First-principles data

monoclinic HfO2 (P21/c), La on Hf's site next to W on Hf's site, charge -2, spin 3/2, about C1 symmetry, nucleus: Hf with 7 O at 2.06 to 2.19 Å, 3.2 Å from the atom with the most spin by DD-PBE0 on HSE06 geometries (remark: hardly checked against measurements for such a metal; the isotropic part lacks core polarization) → isotropic component of the ¹⁷⁷Hf hyperfine tensor 7.71 MHz, dipolar ¹⁷⁷Hf hyperfine coupling constant T (A∥ = a_iso + 2T) -0.13 MHz